* OH-terminated m-HfO2(-111) (terminal OH: 2.3 nm⁻², bridging OH: 2.3 nm⁻²), O atom (bonded to C and Si; accepting an H bond from O) of intact adsorbed Si(nPr)(OMe)3, adsorbate coverage of 0.76 per nm²: r2SCAN+rVV10 bond length O-C 1.42 Å, bond length O-Si 1.68 Å, hydrogen-bond length from H to its acceptor (accepted from O) 1.64 Å, height above the adsorbate-free surface's top heavy atom 1.8 Å
* wurtzite gallium(III) nitride, substitutional Be on the Ga site (Be_Ga), energetically preferred configuration in each charge state: DFT-HSE06 (remark: not checked against measurements) lowest principal value of the elastic dipole (positive if it expands the crystal) (charge -1, Fermi level at the valence band top) -9.5 eV, middle principal value of the elastic dipole (positive if it expands the crystal) (charge -1, Fermi level at the valence band top) -9.5 eV, highest principal value of the elastic dipole (positive if it expands the crystal) (charge -1, Fermi level at the valence band top) -7.0 eV
* elemental silicon (space group Fd-3m), (111) intrinsic stacking fault, n-type, carrier concentration 2×10²⁰ cm⁻³: DFT-r2SCAN (remark: not checked against measurements) fault energy 56.9 mJ/m²
* pseudomorphic Zn overlayer on Ir(100): r2SCAN+rVV10 (remark: this method missed its lab check on wetting) energy per atom to add monolayer 1 from the unstrained bulk metal (negative if it wets) -1.18 eV, energy per atom to add monolayer 2 from the unstrained bulk metal 0.05 eV, energy per atom to add monolayer 3 from the unstrained bulk metal 0.03 eV, change in surface energy from the first monolayer, against the bulk metal -2.57 J/m², binding energy per atom of the first monolayer against free atoms (positive if bound) 2.86 eV, energy per atom to bury the first monolayer under the substrate's top layer 1.06 eV